KNi3Se6 (space group P-31m) / r2SCAN+rVV10 (remark: the magnetic order is undecided) / magnetization M: 0.10 Bohr magnetons per atom
KCr3Se3S2 (space group P21/m) / GGA-PBE / magnetization M: 0.00 Bohr magnetons per atom
Cs2SBr6 (space group Fm-3m) / r2SCAN+rVV10 / magnetization M: 0.00 Bohr magnetons per atom
RbInSn2Se6 (space group P63/mcm) / r2SCAN+rVV10 / magnetization M: 0.00 Bohr magnetons per atom
RaBaTe2 (space group R-3m) / r2SCAN+rVV10 / magnetization M: 0.00 Bohr magnetons per atom
Sr3Rh(CN)3 (space group P63/m) / r²SCAN / magnetization M: 0.00 Bohr magnetons per atom
ScCo3C2 (space group P6/mmm) / r²SCAN / magnetization M: 0.00 Bohr magnetons per atom
CaCoRh2B2 (space group Cmmm) / r²SCAN / magnetization M: 0.00 Bohr magnetons per atom
HgThF6 (space group P21/m) / GGA-PBEsol / magnetization M: 0.00 Bohr magnetons per atom
Cs3Ge2Cl9 (space group P3m1) / r2SCAN+rVV10 / magnetization M: 0.00 Bohr magnetons per atom
AcCoH6 (space group R-3m) / r²SCAN / magnetization M: 0.00 Bohr magnetons per atom
SbTeI (space group C2/m) / r2SCANh / magnetization M: 0.00 Bohr magnetons per atom